Calculations on a Zn atom (bonded to 4 O; 3.50 Å from the defect) at interstitial H (charge -1; as H on metal; nearest metals Ga at 1.7 Å, Zn at 1.7 Å, Ga at 3.0 Å, In at 3.3 Å and Ga at 3.4 Å) in non-crystalline InGaZnO4 with HSE06 on r2SCAN geometries (remark: such values missed their lab check; a learned potential made the glass; the structure isn't a minimum in HSE06; usually not the lowest form at this charge) yield a ⁶⁷Zn NQCC (C_Q) of 31.8 MHz.